Relaxed structures from a DFT study of C on N's site next to a vacancy of B in BN (P63/mmc); at the measured lattice

They can include metastable forms, forms that only their symmetry keeps from distorting, and reference structures, such as a clean host or a free molecule. Many lattices were held, and may come from another functional. Learned potentials proposed many of the starting structures, and made any amorphous part.

A supercell with the defect (83 B, 1 C and 83 N atoms, charge -1, net moment 1 μB), relaxed in HSE06:
167
Lattice="-8.764 6.5056 -6.661 -8.764 6.5056 6.661 8.764 6.5056 -6.661" pbc="T T T"
B -1.388 12.278 -11.673
N -1.305 13.73 -11.668
B 1.161 12.022 -11.557
B 1.28 9.383 -9.026
N -0.003 10.123 -8.619
B -1.226 9.408 -8.479
N 2.527 10.13 -8.507
B 0.005 11.54 -8.477
B 3.749 9.408 -8.395
N -2.499 10.121 -8.378
B -2.497 11.563 -8.367
N -1.249 12.285 -8.375
B -6.253 9.398 -8.318
B -3.744 9.399 -8.347
N -5.002 10.121 -8.327
B -5.002 11.567 -8.324
N -6.255 12.29 -8.31
N -3.754 12.289 -8.336
B -6.255 13.737 -8.303
B -3.752 13.733 -8.324
B -1.246 13.724 -8.346
N -5.004 14.459 -8.31
N -2.5 14.454 -8.327
B -5.003 15.904 -8.304
N -6.255 16.627 -8.306
N -3.773 5.031 -4.966
N -1.269 5.063 -5.012
N 1.223 5.094 -5.01
N 3.692 5.123 -5.015
N 6.111 5.164 -5.035
B -2.53 5.769 -4.996
B -0.028 5.805 -5.016
B 2.455 5.841 -5.017
B 4.904 5.88 -5.025
N -7.595 7.062 -4.972
N -5.056 7.167 -4.975
N -2.531 7.215 -5.003
N -0.021 7.251 -5.019
N 2.478 7.29 -5.02
N 4.959 7.317 -5.019
B -6.335 7.846 -4.975
B -8.795 7.895 -4.99
B -3.797 7.911 -5.001
B -1.277 7.954 -5.021
B 1.228 7.997 -5.029
B 3.724 8.039 -5.022
B 6.232 8.001 -5.011
N -6.301 9.326 -4.992
N -8.777 9.374 -4.984
N -3.777 9.358 -5.018
N -1.26 9.398 -5.03
N 1.251 9.441 -5.023
N 3.761 9.484 -5.016
B -7.528 10.102 -4.976
B -5.037 10.062 -5.014
B -2.518 10.097 -5.033
B -0.004 10.139 -5.037
B -10.002 10.164 -4.988
B 2.504 10.183 -5.028
N -5.005 11.515 -5.031
N -2.495 11.542 -5.04
N -9.98 11.639 -4.973
N -7.509 11.567 -4.953
N 0.015 11.585 -5.035
B -3.748 12.248 -5.038
B -6.241 12.262 -4.985
B -1.242 12.285 -5.04
N -3.719 13.693 -5.037
N -1.227 13.731 -5.038
B -4.96 14.412 -4.956
B -2.481 14.439 -5.041
N -9.877 16.311 -4.986
C -9.055 17.678 -4.972
B -5.05 5.718 -4.913
B -8.73 12.369 -4.919
N -6.205 13.695 -4.923
B -9.851 14.725 -4.912
N -4.962 15.851 -4.941
N -6.285 4.949 -4.78
N -8.691 13.845 -4.807
B -7.388 14.458 -4.555
B -6.195 16.514 -4.552
N -7.251 15.755 -3.976
N -7.509 14.434 -1.851
N -7.507 5.778 -1.761
B -8.744 13.737 -1.752
N -10.009 14.457 -1.768
B -6.251 5.042 -1.745
B -7.507 7.212 -1.698
N -8.759 7.945 -1.681
N -6.255 7.945 -1.66
B -11.262 9.394 -1.655
B -8.759 9.389 -1.66
B -6.256 9.389 -1.652
N -10.011 10.115 -1.652
N -2.499 10.121 -1.655
N 0.006 10.122 -1.661
B -12.511 11.567 -1.654
B -10.007 11.564 -1.653
B -5.007 11.564 -1.654
B -2.502 11.568 -1.663
B 0.004 11.567 -1.656
N -13.766 12.289 -1.654
N -11.261 12.288 -1.665
N -8.759 12.28 -1.653
N -3.753 12.288 -1.671
N -1.248 12.29 -1.665
B -13.763 13.736 -1.662
B -11.252 13.74 -1.702
B -6.272 13.736 -1.739
B -3.761 13.739 -1.688
B -1.25 13.736 -1.661
N -15.018 14.458 -1.657
N -12.513 14.457 -1.682
N -5.005 14.457 -1.733
N -2.5 14.458 -1.666
B -2.501 2.894 -1.647
B 0.006 2.893 -1.648
N -3.746 3.616 -1.642
N -1.244 3.616 -1.64
N 1.258 3.616 -1.65
B -3.75 5.06 -1.637
B -1.245 5.062 -1.634
B 1.258 5.062 -1.644
N -4.997 5.783 -1.643
N -2.494 5.786 -1.629
N 0.007 5.786 -1.636
B -5.002 7.223 -1.644
B -2.496 7.23 -1.634
B 0.007 7.232 -1.637
N -3.748 7.951 -1.639
N -1.244 7.955 -1.638
N 1.258 7.955 -1.641
B -3.751 9.396 -1.648
B -1.246 9.401 -1.647
B 1.257 9.4 -1.648
N -12.514 10.12 -1.649
N -7.507 10.111 -1.649
N -5.003 10.116 -1.648
B -15.018 11.567 -1.649
B -7.507 11.561 -1.65
N -6.256 12.281 -1.65
N -6.234 5.122 1.641
B -7.495 5.818 1.631
B -4.972 5.857 1.649
N -7.484 7.263 1.641
B -8.745 7.966 1.634
B -6.23 7.998 1.647
N -11.249 9.381 1.622
N -8.755 9.413 1.643
N -3.736 9.482 1.647
B -10.013 10.122 1.637
B -7.513 10.152 1.649
B -5.01 10.184 1.648
B -2.511 10.254 1.643
N -2.501 2.952 1.659
B -3.736 3.705 1.653
N -3.702 5.167 1.662
B -2.433 5.921 1.679
N -4.957 7.302 1.651
N -2.387 7.413 1.676
B -3.695 8.045 1.656
N -6.252 9.443 1.653
B -12.507 10.09 1.661
N -7.506 5.784 5.007
B -7.506 7.229 5.008
N -8.759 7.952 5.007
